First-principles data

## SnGeSi8C10 (P1, triclinic)
HSE06 hybrid DFT results
remark: doubtful: it includes the strain energy of another functional's geometry
energy of mixing ΔE_mix (reference states: SnSi4C5 and GeSi4C5, both in space group Cm): 4.777 meV atom⁻¹